ZnCl2 + SiH4 → Zn(SiH3)Cl + HCl (silylation, gas phase)
functional: ωB97X-D3(BJ)
reaction entropy at 298 K and 1 bar: 16.7 J/(mol K)
zero-point contribution to the reaction enthalpy: -3.0 kJ/mol

gas-phase ligand exchange Ir(EtCp)(cod) + Al(CH3)3 → Ir(CH3)(cod) + Al(EtCp)(CH3)2, cod: 1,5-cyclooctadiene
functional: ωB97X-D3(BJ)
reaction entropy at 298 K and 1 bar: 25.3 J/(mol K)
zero-point contribution to the reaction enthalpy: -0.6 kJ/mol

the gas-phase addition VOCl3 + N2H4 → V(NH2NH)(OH)Cl3
functional: ωB97X-D3(BJ)
reaction entropy at 298 K and 1 bar: -169.7 J/(mol K)
zero-point contribution to the reaction enthalpy: 3.6 kJ/mol

gas-phase oxidative addition Ru(chd)(CO)2 + CH4 → RuH(CH3)(chd)(CO)2, chd: 1,3-cyclohexadiene
functional: ωB97X-D3(BJ)
remark: a species has a lower, rearranged form
reaction entropy at 298 K and 1 bar: -142.9 J/(mol K)
zero-point contribution to the reaction enthalpy: 2.9 kJ/mol